Simulation summary

Compound	Symmetry	Method	Remark	Result
monoclinic C13H16BNO2	C2/c, no. 15	r²SCAN+rVV10	-	second-order elastic constant C44 2.8 GPa; second-order elastic constant C55 3.7 GPa; second-order elastic constant C66 1.3 GPa; second-order elastic constant C15 -0.5 GPa; second-order elastic constant C25 2.4 GPa; second-order elastic constant C35 -2.3 GPa
WMo14Cr	P4/mmm	r2SCAN	-	average Bader charge of W -0.18 e; average Bader charge of Mo -0.01 e; average Bader charge of Cr 0.27 e
Y3RuPt2In2Sn	Amm2	r2SCAN	metallic, and in good metals electrons carry most of the heat	ratio of bulk modulus to shear modulus 2.58; speed of sound (longitudinal) 4.19 km s⁻¹; v_t 2.12 km s⁻¹; Debye-averaged speed of sound 2.37 km s⁻¹; Debye temperature T_D 254 K; minimum lattice thermal conductivity 0.61 W m-1 K-1
Ta6NiGa2	P-62m	r2SCAN	-	ρ × λ (worst axis) 58.8 ×10⁻¹⁶ Ω m²
monoclinic Sc2CrFeSi2C	Cm, no. 8	r2SCAN	-	average volume of scandium atoms by Bader partitioning 10.7 Å3; average volume of chromium atoms by Bader partitioning 11.4 Å3; average volume of iron atoms by Bader partitioning 13.1 Å3; average volume of silicon atoms by Bader partitioning 19.9 Å3; average volume of carbon atoms by Bader partitioning 13.5 Å3
orthorhombic La2NiAu	Pmc2_1, no. 26	r2SCAN	-	number of electrons in occupied 5d states per Au atom 9.5; occupied Au 5d band center relative to the Fermi level -5.25 eV
monoclinic La8CuAg2	C2/m, no. 12	r2SCAN	-	optical reflectivity R at 450 nm 62 %; optical reflectivity R at 550 nm 68 %; optical reflectivity R at 633 nm 69 %; optical reflectivity R at 650 nm 69 %
cubic HfNiRuGa	F-43m, no. 216	r2SCAN	-	imaginary part of the dielectric constant due to interband transitions at 3 eV 18; imaginary part of the dielectric constant due to interband transitions at 5 eV 17
tetragonal Ca2Pt4AlSi3	P-4m2, no. 115	r2SCAN	-	enthalpy of formation -1.1 eV/atom
orthorhombic CrFe5	Cmmm, no. 65	r2SCAN	-	V_zz at the Cr nucleus 1.28 ×10²¹ V/m²; chromium electric field gradient (EFG) asymmetry parameter 0.61; Cr quadrupolar coupling constant C_Q (absolute value) 4.62 MHz; highest zero-field quadrupole resonance frequency of the Cr nuclei 2.45 MHz
monoclinic C13H15O4P	P2_1, no. 4	r²SCAN+rVV10	-	n-type DOS effective mass 4.5 m_0; conduction band effective density of states N_c at 300 K 2.4e+20 per cm³; energy distance from the lowest conduction band to the next 0.12 eV; valence-band hole effective mass 12 m_0; DOS effective mass m*_DOS (holes) 8.2 m_0; hole effective density of states (Nv) at 300 K 5.9e+20 per cm³
V6NiGe	Pm-3	r2SCAN	-	optical reflectivity R at 450 nm 59 %; optical reflectivity R at 550 nm 65 %; optical reflectivity R at 633 nm 68 %; optical reflectivity R at 650 nm 68 %